Simulation summary

F/a-HfO2 at 6.7 F atoms nm⁻², surface O atom (bonded to Hf, and to Mo of the adsorbate; 2.2 Å below the adsorbate-free surface's top heavy atom) beside reacted MoO2Cl2 (split into ClMoO2 (on Hf and O) and Cl (on Hf)), surface coverage 0.84 nm⁻²
functional: r²SCAN+rVV10
remark: one small patch, and a learned potential made the glass; the surface is metastable, as it has a lower form; other products may be lower
bond length O-Hf: 2.21 Å
bond length O-Mo (to the adsorbate): 1.74 Å

NO on Ir(111) with 1.9 preadsorbed MeCp ligands per nm², lateral cell area: 1.61 nm²
functional: rev-vdW-DF2
shortest bond from adsorbate N to surface Ir: 2.06 Å
N-O bond length within the adsorbate: 1.24 Å

alpha-GeSe, substitutional Cl impurity at the Se site
functional: r²SCAN+rVV10
distance from the Cl atom to its nearest neighbour, Ge (charge +1): 2.50 Å
displacement of the Cl atom from the lattice site (charge +1): 0.23 Å
distance from the Cl atom to its nearest neighbour, Ge (charge -1): 2.38 Å
displacement of the Cl atom from the lattice site (charge -1): 0.19 Å

the aqueous cleavage of the Si-O bond of Si(CH3)3-OSiH3 (a cluster model of a low-k organosilicate) by water (helped by HF), 3 further explicit waters, etchant at 1 mol/L, direct path with no adduct
functional: PBE0-D3(BJ)/SMD//B3LYP-D4
remark: this method missed its lab check; the change with temperature is unreliable
log10 of the Eyring rate per bond in s⁻¹ (80 °C, 1 mol/L of etchant): -5.2

amorphous TiO2 with 4.1 OH per nm², reaction [C5H7O2]* + Hf(NMe2)4 → NMe2* + [C5H7O2]Hf(NMe2)3* (Hf(NMe2)4 = tetrakis(dimethylamido)hafnium) at a full inhibitor layer of acetylacetone (enol) (bound by Hacac + OH* → C5H7O2* + H2O; 2.0 per nm²), less one molecule per cell,, 1.46 nm² cell, gas at 10 Pa
functional: transition-state theory on r²SCAN+rVV10
remark: not checked against measurements; from a constrained structure, not a true saddle; one patch of a glass that a learned potential made; with estimated vibrations
log10 of the prefactor of the reaction from the adsorbed state in s⁻¹ (250 °C): 13.1
log10 of the rate constant of the reaction from the adsorbed state in s⁻¹ (250 °C): -1.3

nitrogen incorporated in place of oxygen in an amorphous oxide of In, Ga and Zn in the atomic ratio 3:2:1, q = 0, bond distances in Å: N-Ga 1.90, N-Ga 1.93, N-In 2.22
functional: DFT (r2SCAN)
remark: a learned potential made the glass
Bader charge of that N: -1.16 e

β-Si3N4 (space group P63/m), interstitial Si, charge -3, spin 1/2, about C3h symmetry, nucleus: Si with 3 Si at 2.34 Å, part of the defect and with the most spin
functional: r²SCAN on HSE06 geometries
net spin on the atom (in its Voronoi cell): 0.665 electrons

pristine Ru(0001), reaction PhCOOH → C7H5O2* + H* (by C-H scission; PhCOOH = benzoic acid), slab cell with a surface area of 1.01 nm²
functional: r²SCAN+rVV10
remark: this method missed its lab check on barriers
activation barrier (from the adsorbed state): 0.88 eV
transition-state energy (relative to the separated reactants): -2.57 eV

amorphous InGaZnO4 cooled from the melt at 270 K/ps, O atom (bonded to 2 In and 1 Zn; 2.58 Å from the defect) at interstitial H (charge -1; as H on metal; nearest metals Zn at 1.6 Å, Zn at 1.8 Å, In at 2.7 Å, Zn at 3.2 Å and Zn at 3.6 Å)
functional: DFT (r2SCAN)
remark: such values missed their lab check; a learned potential made the glass; the structure isn't a minimum in HSE06; usually not the lowest form at this charge
quadrupole coupling C_Q of ¹⁷O: 5.63 MHz
field-gradient asymmetry η: 0.71

α-GaN, substitutional B impurity at the Ga site next to a substitutional B impurity at the Ga site, charge +1, spin 1/2, about C1 symmetry, nucleus: Ga with 4 N at 1.93 to 1.99 Å, 4.36 Å from the atom with the most spin
functional: hybrid DFT (HSE06)
quadrupole coupling eQVzz/h of ⁶⁹Ga: 8.96 MHz
field-gradient asymmetry η: 0.86
net spin on the atom (in its Voronoi cell): 0.013 electrons
net s spin on the atom (in its PAW sphere): 0.002 electrons
net p spin on the atom (in its PAW sphere): 0.011 electrons
net d spin on the atom (in its PAW sphere): 0.002 electrons

abstraction SiH4(g) + H(g) → SiH3(g) + H2(g)
functional: ωB97M-V//ωB97X-D3(BJ)
remark: this method missed its lab check on activation energies
activation enthalpy at 298 K (from separated reactants, doublet path): 14.1 kJ/mol

Ba2Pd (space group Pnma), r2SCAN structure, axes b < a < c
functional: LAK
ballistic conductance per area (across the (111) plane): 0.252 ×10¹⁵ S/m²

gaseous Si(OH)2(OEt), name: ethoxodihydroxosilicon
functional: ωB97M-V without VV10//ωB97X-D3(BJ)
dipole moment: 1.04 D

a-In–Ga–Zn–O with cation ratio In:Ga:Zn = 3:1:2, Zn atom (bonded to 5 O; to 4 O without the defect; 2.76 Å from the defect) at an O vacancy (charge +2; the missing O was bonded to 3 In and 1 Zn; nearest metals In at 2.4 Å, In at 2.5 Å, In at 2.6 Å, Zn at 2.8 Å and In at 3.5 Å)
functional: HSE06 on r²SCAN geometries
remark: such values missed their lab check; a learned potential made the glass
quadrupole coupling C_Q of ⁶⁷Zn: -22.3 MHz

amorphous SiO2 film surface with an areal OH density of 4.1/nm², reaction O-H* + HfCp(NMe2)3 → O-Hf(C5H5)(NMe2)2* + HNMe2 (HfCp(NMe2)3 = (cyclopentadienyl)tris(dimethylamido)hafnium) at a full inhibitor layer of 1,2,4-triazole (bound by triazole + OH* → C2H2N3* + H2O; 3.4 per nm²), less one molecule per cell,, in-plane cell area 1.45 nm², pressure of the gas 10 Pa
functional: transition-state theory on r²SCAN+rVV10
remark: not checked against measurements; from a constrained structure, not a true saddle; one patch of a glass that a learned potential made; the slab has a lower form; with estimated vibrations
log10 of the net rate per site in s⁻¹, ignoring competing reactions (150 °C): -0.5
log10 of the net rate per site in s⁻¹, ignoring competing reactions (250 °C): -1.4
log10 of the net rate per site in s⁻¹, ignoring competing reactions (350 °C): -2.0

an isolated pair of neutral Na and Ru atoms, lowest electronic state found, relative to the separate atoms
functional: scalar-relativistic r²SCAN
remark: not checked against measurements
interaction energy (0.5 Å apart): 955.1 eV
interaction energy (0.6 Å apart): 526.1 eV
interaction energy (0.7 Å apart): 312.1 eV
interaction energy (0.8 Å apart): 195.7 eV
interaction energy (0.9 Å apart): 126.9 eV
interaction energy (1 Å apart): 82.64 eV

Si0.5Ge0.5(100), with OH on each dimer's Si and H on its Ge, on alternate sides of the row, reaction O-H* + SiMe3(NMe2) → O-SiMe3* + HNMe2 (SiMe3(NMe2) = (dimethylamino)trimethylsilane), in-plane cell area 1.22 nm², pressure of the gas 10 Pa
functional: transition-state theory on ωB97M-V//r²SCAN+rVV10
remark: r2SCAN+rVV10 missed its lab check on sticking probabilities; one random arrangement of the alloy
log10 of the net rate per site in s⁻¹, ignoring competing reactions (150 °C): 0.6
log10 of the net rate per site in s⁻¹, ignoring competing reactions (250 °C): 0.0
log10 of the net rate per site in s⁻¹, ignoring competing reactions (350 °C): -0.3
log10 of the net rate per site in s⁻¹, ignoring competing reactions (450 °C): -0.6

cubic NiAl (space group Pm-3m, #221), substitutional Pt impurity at the Al site
functional: DFT (r2SCAN)
remark: not checked against measurements
formation energy relative to that of Pt's most stable site (extreme Ni-rich limit, where a native defect costs no energy): 0.03 eV
formation energy relative to that of Pt's most stable site (extreme Al-rich limit, where a native defect costs no energy): 2.08 eV
formation energy relative to that of Pt's most stable site (chemical potentials midway between their two extremes): 1.05 eV

wurtzite GaN doped with 16.7% Y on the cation sites, (0001)-oriented film at +2% biaxial strain, single Ga40Y8N48 special quasirandom structure, monodomain
functional: DFT (PBEsol)
remark: not checked against measurements
piezoelectric constant e33: 1.76 C/m²
piezoelectric constant e31: -0.43 C/m²
piezoelectric constant e15: -0.21 C/m²
piezoelectric constant e31,f of a clamped film: -1.16 C/m²

yttrium aluminum garnet (Y3Al5O12), substitutional Cl impurity at the O site
functional: DD-RSH-CAM
remark: a lower state may be missing; a charge may not be stable; the carriers may be the host's own; the host's gap may be too wide; this method missed its lab check
transition level above valence band (0/-1): 7.44 eV
transition level below conduction band (0/-1): 0.65 eV

Σ7 (41-50)[0001] symmetric tilt grain boundary in hcp Zr
functional: DFT (PBEsol)
remark: the same calculation in r2SCAN missed its lab check; a lower structure may exist; may depend on the cell's size; the boundary is a wide layer
grain boundary energy: 0.451 J/m²

tetragonal MoSi2 (space group I4/mmm, #139), shear displacement of 1/2[1-11] across the (110) slip plane, 2.28 Å between the planes across the cut, both in-plane directions shortened by 2%
functional: PBEsol on r²SCAN geometries
remark: not checked against measurements
unstable stacking fault energy (also relaxed sideways): 2165 mJ/m²

4H-SiC (P63mc) with Al on 1.56% of the C sites (7.6×10²⁰ cm⁻³), periodic array of neutral dopants, site beside 4 Si (hexagonal), at the undoped r2SCAN lattice, site symmetry 3m, no spin-orbit coupling
functional: LAK on r²SCAN geometries
remark: not checked against measurements; another form is close in energy, and other methods may prefer it
theoretical mean energy of the lowest minority-spin impurity band in the gap (above the valence band edge): 1.07 eV
theoretical bottom of the lowest minority-spin impurity band in the gap (above the valence band edge): 1.03 eV
theoretical top of the lowest minority-spin impurity band in the gap (above the valence band edge): 1.08 eV
filling of the lowest minority-spin impurity band in the gap: 100 %
share on Al of the lowest minority-spin impurity band in the gap: 20 %
share on Al's neighbors of the lowest minority-spin impurity band in the gap: 31 %

4H-SiC:Al (P63mc, [Al] = 3.0×10²¹ cm⁻³, 6.25% of Si sites), charge-neutral periodic doping, hexagonal site bonded to 4 carbon atoms, cell fixed to the undoped r2SCAN lattice, dopant site symmetry 3m, no spin-orbit interaction
functional: HSE06 on r²SCAN geometries
remark: this method missed its lab check; another form is close in energy, and other methods may prefer it
optical effective mass (undoped host with as many holes in rigid bands): 1.09 m_e
unscreened plasma energy (undoped host with as many holes in rigid bands): 1.96 eV

bare Rh(111), C atom (in C4H10AlO; bonded to 3 H and Al) of reacted AlMe2(OiPr) (split into C4H10AlO (on Rh) and CH3 (on Rh)), coverage 1.01 per nm²
functional: r²SCAN+rVV10
remark: other products may be lower
bond length C-H: 1.09 Å
bond length C-Al: 1.96 Å
height above the adsorbate-free surface's top heavy atom: 3.8 Å

a-In–Ga–Zn–O with cation ratio In:Ga:Zn = 1:3:2, Ga atom (neighbours O at 1.87, 1.87, 1.92, 2.02 and 2.21 Å; nearest metal Zn at 2.91 Å; 2.2 Å from the defect) at interstitial H (charge 0; as H on metal; nearest metals Zn at 1.9 Å, In at 2.2 Å, Ga at 2.2 Å, Ga at 3.1 Å and Ga at 3.3 Å)
functional: LAK on r²SCAN geometries
remark: a learned potential made the glass; the structure isn't a minimum in HSE06; the isotropic part lacks core polarization; this form is never the stable one in HSE06
isotropic ⁶⁹Ga hyperfine coupling: -118 MHz
principal ⁶⁹Ga hyperfine value (smallest in size): -115 MHz
principal ⁶⁹Ga hyperfine value (middle in size): -117 MHz
principal ⁶⁹Ga hyperfine value (largest in size): -121 MHz

Si3Ge (P-4m2) doped with arsenic to 3.8×10²⁰ cm⁻³ (3.12% of the germanium sites), ordered alloy, neutral dopants in a periodic supercell, undoped r2SCAN lattice parameters, without SOC
functional: DFT (r2SCAN)
remark: the same calculation in HSE06 missed its lab check; the sampled k-points may miss some valleys
Fermi level above the valence band edge: 0.800 eV
optical effective mass of the electrons: 0.427 m_e
unscreened plasma energy: 1.10 eV

the gas-phase reaction SeH(OH) → Se + H2O
functional: ωB97M(2)//PBE0-D3(BJ)
remark: not checked against measurements; the products need a change of spin
activation enthalpy at 298 K (one step): 176.4 kJ/mol

silicon (100)-(2×1) surface in which every dimer carries one OH group and one hydrogen atom (OH always on the same side of the row), reaction O-[C3H9Si]* + Ru(EtCp)2 → O-Ru(EtCp)* + [C3H9Si]EtCp (Ru(EtCp)2 = bis(ethylcyclopentadienyl)ruthenium) at a full inhibitor layer of (dimethylamino)trimethylsilane (bound by SiMe3(NMe2) + H* → SiC3H9* + C2H7N; 3.4 per nm²), slab cell with a surface area of 1.18 nm²
functional: ωB97M-V//r²SCAN+rVV10
remark: not checked against measurements; crowded by its periodic images; from a constrained structure, not a true saddle
activation barrier (from the adsorbed state): 6.72 eV

fragmentation of a free AuH molecule into atomic gold and the H⁻ anion upon electron capture
functional: CCSD(T)//ωB97X-D3(BJ)
remark: not checked against measurements
thermochemical threshold energy at 0 K: 2.38 eV

gas-phase reaction Al(iPr-amd)I2 → AlHI2 + CH3CH(CH3)NC(CH3)NC(CH3)CH3, iPr-amd: N,N'-diisopropylacetamidinate
functional: RPBE//PBE0-D3(BJ)
remark: not checked against measurements
reaction enthalpy at 298 K: 234.0 kJ/mol

pristine W(110), reaction HfCp(NMe2)3 → Hf(C5H5)(NMe2)2* + NMe2* (HfCp(NMe2)3 = (cyclopentadienyl)tris(dimethylamido)hafnium) at a full inhibitor layer of hexanethiol (bound by HexSH → C6H13S* + ½ H2; 6.1 per nm²), slab cell with a surface area of 1.48 nm²
functional: optB88-vdW//r²SCAN+rVV10
remark: not checked against measurements; a structure isn't fully relaxed; a surface atom is drawn up, over an unknown barrier; from a constrained structure, not a true saddle
transition-state energy (relative to the separated reactants): 9.70 eV
activation barrier (from the adsorbed state): 10.27 eV
shift of the transition-state energy by the inhibitor (inhibited less uninhibited surface, each at its best site): 11.93 eV